Calculated properties

Crystal	Case	Theory	Remark	log10 k (s⁻¹) for barrier crossing from the adsorbed state, 300 °C	log10 k (s⁻¹) for barrier crossing from the adsorbed state, 400 °C
α-cristobalite SiO2(101) with 4.9 single silanols per nm²	reaction O-VOCl2* + H2O → O-VCl2(OH)2* (addition across a double bond; following O-H* + VOCl3 → O-VOCl2* + HCl; the grafted V is bonded to one O of the surface), 1.63 nm² cell	transition-state theory on rev-vdW-DF2//r²SCAN+rVV10	not checked against measurements	2.7	4.0